Relaxed structures from a DFT study of these cases:
- interstitial I in IrO2 (P42/mnm)
- a neutral Ir vacancy in IrO2 (P42/mnm)
- I trapped at a vacancy of Ir in IrO2 (P42/mnm)
- a neutral O vacancy in IrO2 (P42/mnm)
- I trapped at a vacancy of O in IrO2 (P42/mnm)
- I migration by the interstitial mechanism in IrO2 (P42/mnm)

They can include metastable forms, forms that only their symmetry keeps from distorting, and reference structures, such as a clean host or a free molecule. Many lattices were held, and may come from another functional. Learned potentials proposed many of the starting structures, and made any amorphous part.

A supercell (1 I, 48 Ir and 96 O atoms), relaxed in r2SCAN:
145
Lattice="9.0115 9.0115 0 -9.0115 9.0115 0 0 9.0115 9.5318" pbc="T T T"
Ir 0 0.005 0.001
O -1.381 3.111 0.006
O 1.376 5.909 0.006
O 3.133 7.605 0.012
Ir 4.513 9.005 0.032
O 1.378 10.42 0.017
O 5.887 10.414 0.01
O 3.127 12.123 0.008
Ir -4.506 13.513 0.002
O -3.116 14.895 0.028
O -1.355 16.606 0.029
O -3.422 8.191 1.289
O -5.465 9.917 1.328
Ir -2.178 6.689 1.478
Ir -6.86 11.367 1.527
Ir 2.215 15.695 1.549
O 0.832 3.729 1.584
O -0.859 5.317 1.59
O 3.634 5.356 1.59
Ir 2.254 6.756 1.591
O 5.39 8.145 1.603
O 0.885 8.163 1.588
O -0.856 9.872 1.581
O 3.642 9.87 1.598
O 8.105 9.855 1.579
Ir -2.234 11.283 1.57
Ir 2.267 11.269 1.593
Ir 6.752 11.274 1.59
O -3.647 12.65 1.583
O 0.871 12.652 1.587
O 5.384 12.681 1.59
O -0.873 14.35 1.591
O 3.625 14.335 1.559
Ir -2.246 15.754 1.602
O 0.887 17.185 1.596
Ir -0.015 4.519 3.175
O 1.37 5.915 3.175
O 3.129 7.609 3.175
O -1.408 7.673 3.175
Ir -3.393 8.586 3.175
Ir 0.041 9.04 3.175
Ir 4.512 9.007 3.175
I -5.645 9.251 3.175
O 1.417 10.422 3.175
O 5.885 10.414 3.175
O -3.154 10.53 3.175
O -5.935 12.141 3.175
O -1.379 12.115 3.175
O 3.141 12.117 3.175
O 7.609 12.138 3.175
Ir -4.512 13.505 3.175
Ir -0.008 13.493 3.175
Ir 4.504 13.531 3.175
O -3.119 14.891 3.175
O 1.349 14.873 3.175
O 5.838 15.017 3.175
O 3.203 16.307 3.175
O -1.365 16.593 3.175
Ir -0.039 18.038 3.175
O 1.136 19.636 3.175
Ir -2.246 15.754 4.747
O -3.622 17.156 4.746
Ir 2.254 6.756 4.758
O 0.885 8.163 4.762
O -0.856 9.872 4.769
O 3.642 9.87 4.752
Ir -2.234 11.283 4.78
Ir 2.267 11.269 4.756
Ir 6.753 11.274 4.76
O -3.647 12.65 4.766
O -8.178 12.741 4.765
O 0.871 12.652 4.762
O 5.384 12.681 4.76
O -0.873 14.35 4.759
O 3.625 14.335 4.79
O 8.153 14.328 4.759
O -5.378 14.368 4.759
Ir 2.215 15.695 4.801
O 0.887 17.185 4.754
O -0.906 18.867 4.77
Ir 2.152 20.379 4.823
Ir 6.833 15.7 4.872
O 3.543 18.926 5.024
O 5.589 17.202 5.061
O 1.378 10.42 6.332
O 3.127 12.122 6.342
Ir -4.506 13.513 6.347
O -7.636 14.92 6.343
O -3.116 14.895 6.322
O -5.878 16.617 6.337
O -1.355 16.606 6.321
Ir -4.499 18.017 6.318
Ir 0 18.028 6.348
O -3.124 19.425 6.34
O -1.381 21.134 6.344
O -1.284 7.532 6.428
Ir 0.015 9.009 6.358
O -3.123 10.436 6.393
O -1.373 12.116 6.375
O -5.92 12.158 6.393
Ir -0.002 13.503 6.351
Ir 4.511 13.505 6.364
O 1.354 14.912 6.397
O 5.931 14.863 6.42
O 3.137 16.592 6.383
O 1.313 19.487 6.389
Ir -0.005 22.535 6.362
Ir 4.532 18.016 6.467
O -0.876 9.854 7.944
Ir 2.243 11.275 7.913
O -3.636 12.652 7.936
O 0.867 12.67 7.933
O -0.867 14.348 7.92
O -5.369 14.37 7.93
Ir -2.227 15.745 7.886
Ir -6.758 15.763 7.922
O -3.597 17.145 7.87
O -8.114 17.186 7.947
O 0.898 17.186 7.934
O -5.4 18.873 7.886
O -0.876 18.866 7.938
Ir -2.243 20.28 7.926
O -3.635 21.663 7.946
O 0.867 21.682 7.948
Ir -2.244 11.268 7.956
O 3.643 14.37 7.952
Ir 6.784 15.745 7.995
Ir 2.254 15.763 7.959
O 5.414 17.145 8.012
O 3.611 18.873 7.995
Ir 2.243 20.287 7.969
O -0.867 23.359 7.961
Ir -4.48 18.016 9.415
O 1.313 10.475 9.492
O 3.091 12.158 9.489
Ir -4.5 13.505 9.518
Ir -0.005 13.523 9.519
O -3.081 14.863 9.461
O -1.284 16.543 9.454
O -5.874 16.593 9.499
Ir 0.015 18.021 9.523
O -3.122 19.447 9.488
O -1.372 21.128 9.506
Ir -0.001 22.515 9.53
O 1.354 23.924 9.485

A supercell (1 I, 48 Ir and 96 O atoms), relaxed in r2SCAN:
145
Lattice="9.0115 9.0115 0 -9.0115 9.0115 0 0 9.0115 9.5318" pbc="T T T"
O -1.395 7.63 0.001
Ir 4.517 9.016 0.002
Ir 9.002 9.009 0.002
O -3.11 10.394 0.001
O 3.115 12.124 0.003
Ir 0.005 13.521 0.001
Ir 4.502 13.515 0.001
O 1.392 14.911 0.003
O 0.488 3.282 1.533
O 4.018 5.73 1.533
O -0.939 5.328 1.571
Ir -2.26 6.765 1.587
Ir 2.213 6.898 1.568
O -3.631 8.146 1.586
O 0.83 8.228 1.573
O 5.394 8.175 1.589
O -5.334 9.797 1.572
O 8.124 9.849 1.589
O -0.873 9.879 1.586
O 3.645 9.879 1.588
Ir -6.717 11.126 1.568
Ir 6.732 11.245 1.579
Ir -2.244 11.259 1.587
Ir 2.249 11.267 1.589
O 5.355 12.646 1.587
O -3.565 12.697 1.572
O 0.862 12.658 1.59
O -0.848 14.39 1.587
O 3.646 14.378 1.59
Ir -2.225 15.791 1.579
Ir 2.258 15.769 1.589
O 0.862 17.157 1.588
I -6.758 13.518 2.395
Ir -0.144 4.467 3.198
O 1.023 6.272 3.232
O -1.416 7.647 3.177
O 3.074 7.696 3.193
Ir -4.486 8.987 3.187
Ir -0.019 9.038 3.187
Ir 4.511 9.018 3.179
O -3.089 10.377 3.177
O 1.383 10.415 3.179
O 5.892 10.389 3.18
O -5.526 11.752 3.232
O -1.384 12.126 3.178
O 3.113 12.126 3.176
O 7.542 12.092 3.193
Ir 0.003 13.523 3.177
Ir 4.504 13.513 3.177
Ir -4.361 13.557 3.198
O -3.035 14.943 3.193
O 1.395 14.91 3.176
O 5.891 14.91 3.178
O -1.385 16.646 3.18
O 3.124 16.62 3.179
Ir -0.004 18.018 3.179
O 1.433 19.339 3.193
Ir -2.257 6.771 4.765
Ir 2.224 6.82 4.787
O 0.864 8.218 4.793
O -0.864 9.882 4.777
O 3.647 9.878 4.772
Ir -2.247 11.253 4.765
Ir 2.251 11.269 4.766
O 5.358 12.646 4.769
O -3.604 12.669 4.788
O 0.86 12.656 4.764
O -5.316 14.446 4.789
O -0.85 14.39 4.769
O 3.647 14.38 4.764
O 8.111 14.366 4.788
Ir -2.229 15.791 4.781
Ir 2.256 15.767 4.766
O -3.634 17.166 4.766
O 0.86 17.158 4.772
O 5.371 17.154 4.777
O 3.643 18.817 4.793
O -0.871 18.881 4.766
Ir 2.283 20.215 4.787
Ir -2.276 20.256 4.781
O 0.812 21.601 4.788
O -1.386 7.636 6.346
O -3.119 10.388 6.346
O 3.113 12.135 6.35
O 1.394 14.9 6.349
Ir -0.003 9.035 6.366
O 1.387 10.418 6.36
O -5.887 12.122 6.352
O -1.395 12.126 6.355
Ir -4.503 13.531 6.361
Ir 0.002 13.517 6.351
Ir 4.505 13.519 6.351
O -7.629 14.914 6.352
O -3.1 14.915 6.362
O 5.902 14.91 6.355
O -5.866 16.618 6.375
O -1.383 16.645 6.366
O 3.12 16.617 6.36
Ir -4.501 18.016 6.354
Ir -0.003 18.031 6.354
Ir 4.51 18.001 6.366
O -3.121 19.402 6.366
O 1.361 19.43 6.375
O -1.404 21.132 6.362
Ir -0.001 22.516 6.361
Ir -2.275 11.26 7.931
Ir 2.267 11.265 7.937
O -3.659 12.65 7.939
O 0.856 12.646 7.946
O -5.375 14.377 7.948
O -0.848 14.41 7.922
O 3.651 14.389 7.946
Ir -6.759 15.769 7.947
Ir -2.245 15.775 7.944
Ir 2.24 15.77 7.937
Ir 6.782 15.776 7.932
O -8.15 17.167 7.944
O -3.631 17.155 7.933
O 0.857 17.174 7.936
O -5.361 18.873 7.936
O -0.873 18.892 7.933
O 3.645 18.881 7.944
Ir -2.259 20.272 7.944
Ir 2.254 20.278 7.947
O -3.656 21.638 7.922
O 0.87 21.671 7.948
O -0.846 23.398 7.939
O -0.875 9.879 7.951
O 5.382 17.157 7.951
O -1.46 12.128 9.505
Ir -0.062 13.489 9.51
O -3.119 14.912 9.526
O 1.327 14.953 9.51
O -5.886 16.623 9.529
O 7.63 16.636 9.521
O 3.102 16.668 9.512
Ir -4.485 18.001 9.517
Ir -0.019 18.046 9.517
O -7.607 19.379 9.512
O 1.382 19.425 9.529
O 5.888 19.411 9.52
O -5.832 21.095 9.51
O -1.385 21.136 9.526
Ir -4.443 22.559 9.51
O -3.045 23.919 9.505

A supercell (1 I, 47 Ir and 96 O atoms), relaxed in r2SCAN:
144
Lattice="9.0115 9.0115 0 -9.0115 9.0115 0 0 9.0115 9.5318" pbc="T T T"
O 1.421 1.426 -0.001
O -1.39 3.106 0
O 3.121 3.123 -0.001
Ir -4.506 4.505 0
Ir 0.001 4.504 0
Ir 4.505 4.506 0
O -3.116 5.895 -0.001
O 1.392 5.894 -0.001
O 5.888 5.888 0
O -5.907 7.622 0
O -1.391 7.622 -0.001
O 3.117 7.62 -0.001
O 7.586 7.588 -0.001
Ir -4.509 9.012 0
Ir -0.001 9.011 -0.001
Ir 4.507 9.01 0
O -3.118 10.403 -0.001
O 1.39 10.401 0
O 5.906 10.4 0
O -1.394 12.129 0
O 3.115 12.127 0
Ir -0.002 13.519 0
O 1.389 14.917 0
O 0.863 3.645 1.593
O -0.862 5.368 1.586
O 3.644 5.367 1.59
Ir -2.254 6.758 1.585
Ir 2.254 6.757 1.585
O -3.645 8.149 1.586
O 0.864 8.146 1.581
O 5.365 8.147 1.593
O -5.367 9.876 1.593
O -0.866 9.877 1.581
O 3.644 9.874 1.587
Ir -6.74 11.284 1.609
Ir -2.256 11.267 1.585
Ir 2.253 11.265 1.585
Ir 6.731 11.291 1.598
O -3.646 12.656 1.59
O 0.86 12.654 1.586
O 5.353 12.669 1.588
O -0.865 14.378 1.593
O 3.659 14.364 1.587
Ir 2.28 15.742 1.599
Ir -2.273 15.751 1.609
O 8.125 9.895 1.668
O 0.885 17.132 1.677
Ir -0.001 4.506 3.177
O 1.394 5.891 3.172
O -1.392 7.621 3.169
O 3.119 7.617 3.172
Ir -4.506 9.011 3.177
Ir -0.001 9.011 3.157
Ir 4.504 9.012 3.177
O -3.121 10.406 3.172
O 1.39 10.401 3.169
O 5.876 10.419 3.186
O -5.891 12.133 3.197
O -1.396 12.132 3.172
O 3.115 12.128 3.171
O 7.602 12.147 3.186
Ir -4.506 13.517 3.181
Ir 0 13.516 3.177
Ir 4.505 13.517 3.177
O -3.121 14.901 3.197
O 1.411 14.885 3.186
O 5.895 14.906 3.17
O -1.396 16.628 3.197
O 3.136 16.613 3.186
Ir 0 18.022 3.236
O 1.395 19.417 3.197
O 0.868 8.141 4.733
O -0.87 9.882 4.733
O -0.86 5.371 4.763
Ir -2.256 6.756 4.755
O -3.642 8.152 4.763
O 3.64 9.871 4.763
Ir -2.259 11.27 4.757
Ir 2.255 11.266 4.755
Ir 6.753 11.27 4.774
O -3.647 12.657 4.768
O 0.858 12.652 4.763
O 5.364 12.657 4.763
O -5.365 14.377 4.768
O -0.86 14.382 4.768
O 3.646 14.377 4.763
Ir -6.754 15.764 4.757
Ir -2.256 15.768 4.775
Ir 2.258 15.764 4.774
O -3.641 17.163 4.768
O 0.869 17.153 4.798
O -0.87 18.893 4.797
O 3.641 18.883 4.768
Ir 2.255 20.278 4.776
O 0.858 21.663 4.768
O -1.396 7.617 6.334
Ir 0 9.011 6.294
O -3.135 10.419 6.346
O 1.395 10.406 6.334
O -1.41 12.147 6.346
O 3.12 12.132 6.334
Ir 4.505 13.517 6.35
O -7.601 14.886 6.345
O 5.89 14.901 6.334
O -5.875 16.613 6.345
O -5.897 12.128 6.361
Ir -4.506 13.517 6.354
Ir -0.002 13.518 6.354
O -3.116 14.906 6.36
O 1.394 14.903 6.359
O -1.392 16.633 6.362
O 3.119 16.629 6.359
Ir -4.506 18.022 6.354
Ir -0.001 18.023 6.373
Ir 4.505 18.024 6.354
O -3.121 19.417 6.359
O 1.39 19.413 6.362
O -1.396 21.143 6.359
Ir 0 22.528 6.355
O -0.882 9.899 7.863
Ir -2.28 11.291 7.934
Ir 2.271 11.284 7.922
O -3.659 12.668 7.943
O 0.863 12.657 7.937
O -5.353 14.364 7.944
O -0.862 14.38 7.945
O 3.644 14.378 7.941
Ir -6.731 15.741 7.933
Ir -2.254 15.769 7.946
Ir 2.254 15.768 7.946
Ir 6.738 15.75 7.922
O -8.124 17.135 7.855
O -3.645 17.16 7.945
O 0.864 17.157 7.949
O 5.366 17.158 7.938
O -5.367 18.887 7.938
O -0.866 18.889 7.949
O 3.644 18.885 7.945
Ir -2.256 20.278 7.946
Ir 2.253 20.277 7.946
O -3.646 21.667 7.941
O 0.861 21.666 7.945
O -0.865 23.39 7.938
I -9.008 18.02 9.53

A supercell (1 I, 48 Ir and 95 O atoms), relaxed in r2SCAN:
144
Lattice="9.0115 9.0115 0 -9.0115 9.0115 0 0 9.0115 9.5318" pbc="T T T"
O -1.375 3.079 -0.001
O 3.102 3.173 -0.001
Ir -4.5 4.515 -0.001
Ir 0.007 4.492 -0.001
Ir 4.484 4.493 -0.001
O -3.094 5.89 -0.001
O 1.391 5.886 -0.001
O -5.799 7.519 -0.001
O 7.349 7.489 -0.001
O -1.38 7.622 -0.001
O 3.091 7.613 -0.001
Ir 8.69 8.812 -0.001
Ir -4.422 9.021 -0.001
Ir 0 9.016 -0.001
Ir 4.479 8.996 -0.001
I -7.263 9.845 -0.001
O -3.069 10.415 -0.001
O 1.387 10.403 -0.001
O 5.866 10.395 -0.001
O -1.409 12.139 -0.001
O 3.113 12.145 -0.001
Ir -0.02 13.514 -0.001
O -3.166 14.844 -0.001
O 1.396 14.871 -0.001
O 0.862 3.654 1.615
O -0.853 5.358 1.584
O 3.643 5.367 1.607
Ir -2.235 6.754 1.584
Ir 2.242 6.753 1.593
O -3.613 8.146 1.601
O 0.853 8.146 1.587
O 5.308 8.107 1.593
O 8.027 9.798 1.608
O -0.854 9.886 1.587
O 3.637 9.879 1.584
Ir -2.249 11.273 1.597
Ir 2.251 11.273 1.575
Ir 6.737 11.26 1.586
O -3.664 12.653 1.611
O 0.85 12.657 1.583
O 5.378 12.667 1.576
O -0.899 14.36 1.589
O 3.667 14.397 1.584
Ir -2.337 15.703 1.609
Ir 2.248 15.744 1.586
O 0.678 16.98 1.614
O -5.187 10 1.66
Ir -6.689 11.359 1.723
O 3.121 12.152 3.143
Ir -0.003 4.506 3.183
O 1.39 5.895 3.191
O -1.386 7.625 3.175
O 3.096 7.629 3.18
Ir -4.474 9.014 3.197
Ir 0 9.018 3.173
Ir 4.493 9.007 3.172
O -3.082 10.395 3.199
O 1.394 10.395 3.157
O 5.874 10.41 3.177
O -1.398 12.137 3.185
O 7.623 12.122 3.165
Ir -4.491 13.544 3.223
Ir -0.01 13.522 3.173
Ir 4.519 13.532 3.156
O -3.106 14.891 3.218
O 1.395 14.893 3.178
O 5.915 14.905 3.16
O -1.44 16.621 3.179
O 3.099 16.664 3.162
Ir -0.033 18.006 3.183
O 1.41 19.42 3.231
O -5.898 12.251 3.322
Ir 2.26 11.281 4.71
O 0.851 12.655 4.742
O 5.384 12.671 4.736
O 3.677 14.429 4.731
O -0.862 5.373 4.763
Ir -2.254 6.757 4.752
Ir 2.246 6.771 4.777
O 0.847 8.148 4.766
O -5.353 9.891 4.78
O -0.856 9.89 4.76
O 3.659 9.891 4.751
Ir -2.248 11.269 4.776
Ir 6.764 11.268 4.754
O -3.627 12.671 4.795
O -5.334 14.429 4.799
O -0.862 14.385 4.767
Ir -2.254 15.768 4.779
Ir 2.246 15.783 4.754
O -3.656 17.137 4.75
O 5.355 17.137 4.78
O 0.847 17.159 4.765
O -0.856 18.901 4.771
Ir 2.26 20.293 4.82
O 0.851 21.666 4.789
O 3.113 12.251 6.208
Ir -0.033 8.995 6.347
O 1.41 10.409 6.3
Ir -0.003 13.518 6.347
Ir 4.521 13.544 6.308
O 1.39 14.906 6.34
O 5.906 14.891 6.313
Ir -4.474 18.025 6.334
O -3.082 19.406 6.332
O -1.398 21.149 6.346
O -1.44 7.61 6.352
O -3.138 10.41 6.354
O -1.389 12.122 6.365
O -5.89 12.152 6.387
Ir -4.493 13.532 6.375
O -7.617 14.893 6.352
O -3.097 14.905 6.37
O -1.386 16.637 6.356
O 3.096 16.64 6.351
O -5.912 16.664 6.369
Ir 0 18.029 6.358
Ir 4.493 18.018 6.359
O 1.393 19.407 6.374
Ir -0.01 22.534 6.357
Ir 2.323 11.359 7.807
O -0.985 9.798 7.923
Ir -2.275 11.26 7.944
O 0.862 12.665 7.915
O -5.345 14.397 7.947
O -0.853 14.37 7.946
O 3.643 14.379 7.923
Ir -6.763 15.744 7.945
Ir 6.674 15.703 7.922
Ir -2.235 15.766 7.947
Ir 2.242 15.765 7.937
O -8.334 16.979 7.917
O 5.308 17.119 7.938
O -3.614 17.158 7.93
O 0.853 17.157 7.943
O -0.854 18.897 7.944
O 3.637 18.89 7.947
O -5.187 19.012 7.871
Ir -2.249 20.285 7.934
O -3.664 21.664 7.92
O 0.85 21.668 7.948
O -0.899 23.371 7.942
O -3.633 12.668 7.955
Ir 2.251 20.285 7.955
